Simulation summary

At the PBEsol on rescaled r²SCAN geometries level, a freestanding 0.67 nm thick membrane with (110) surface orientation, made of Rh (Fm-3m, No. 225) (number of atomic layers N = 5) (remark: functionals differ widely on its moments) shows a max. site magnetic moment of 0.00 μ_B.

According to rev-vdW-DF2, Cl2 on clean W(110) (coverage 0.88 per nm², reacted: split into 2 × Cl (on W), 1 Cl-Cl bond opened) has a shortest bond from adsorbate Cl to surface W of 2.49 angstrom.

According to transition-state theory on optB88-vdW//r²SCAN+rVV10, the reaction [C5H7O2]* + Mo(C6H6)2 → [C5H7O2]Mo(C6H6)* + C6H6 at a full inhibitor layer of acetylacetone (enol) (bound by Hacac → C5H7O2* + ½ H2; 3.4 per nm²), less one molecule per cell, on clean (100) surface of TiN (in-plane cell area 1.78 nm², pressure of the gas 10 Pa) (remark: not checked against measurements; from a constrained structure, not a true saddle; its electronic state is in doubt; the top may be a constrained point on the way into the layer; with estimated vibrations) has an Arrhenius activation energy of the reaction from the adsorbed state at 250 °C of 1.61 eV and a log10(k/s⁻¹) from the adsorbed state at 250 °C of -2.8.

At the scalar-relativistic r²SCAN level, a pair of neutral Sn and Tl atoms in vacuum (μ < 0 if Tl is δ−, lowest-energy electronic solution found) shows a dipole moment at a separation of 0.4 Å of 0.00 D, a dipole moment at a separation of 0.45 Å of -0.14 D, a dipole moment at a separation of 0.5 Å of 2.75 D, a dipole moment at a separation of 0.6 Å of -0.37 D, a dipole moment at a separation of 0.7 Å of -0.66 D and a dipole moment at a separation of 0.8 Å of -0.50 D.

At the r²SCAN+rVV10 level, H2 adsorbed on amorphous MoO3 with 4.1 OH per nm² (a model of molybdenum's native oxide) (1.46 nm² cell) (remark: one patch of a glass that a learned potential made) shows a closest H···H contact between the adsorbed molecule and the surface of 2.06 angstrom and a Q_Bader(adsorbate) of 0.01 e.

At the HSE06 on r²SCAN geometries level, a Zn atom (neighbours O at 1.93, 2.01, 2.03, 2.11 and 2.38 Å; H at 1.89 Å; nearest metal Zn at 2.76 Å; 1.89 Å from the defect) at interstitial H (charge 0; as H on metal; nearest metals Zn at 1.8 Å, Zn at 1.9 Å, Zn at 2.4 Å, In at 2.6 Å and In at 2.9 Å) in indium zinc oxide (amorphous, 2 In per 1 Zn) (remark: a learned potential made the glass; the structure isn't a minimum in HSE06; this form is never the stable one in HSE06) shows a local s spin magnetization inside the PAW sphere of -0.007 electrons, a spin-up minus spin-down p occupancy of the atom's PAW sphere of 0.000 electrons and a d contribution to the atomic spin moment inside the PAW sphere of 0.043 electrons.

At the r²SCAN level, a Zn atom (bonded to 2 O and 2 H; to 3 O without the defect; 1.61 Å from the defect) at an O vacancy holding two H (charge 0; as two H on metals; the missing O was bonded to 3 Zn; nearest metals Zn at 1.6 Å, Zn at 2.1 Å, Zn at 2.3 Å, Zn at 3.1 Å and In at 3.7 Å) in amorphous InGaZnO4 cooled from the melt at 270 K/ps (remark: not checked against measurements; a learned potential made the glass; with the core hole its sign may differ) shows an initial-state Zn 1s binding energy relative to the average for zinc in the defect-free film of 1.05 eV and an initial-state chemical shift of the Zn 1s XPS binding energy from the same atom's defect-free value of 0.46 eV.

According to PBEsol ΔSCF on r²SCAN+rVV10 geometries, a surface Ru atom (bonded to H, 6 Al and 4 Ru; level with the adsorbate-free surface's top heavy atom; one of 2 alike) beside reacted SiH3Cl (split into SiH (on Ru), 2 × H (on Ru) and Cl (on Al and Ru)) on bare RuAl(110) (coverage 1.00 per nm²) (remark: its lab check passed, but had no case like this; other products may be lower) has a ΔBE(Ru 3d5/2) vs. the substrate peak of -0.06 eV.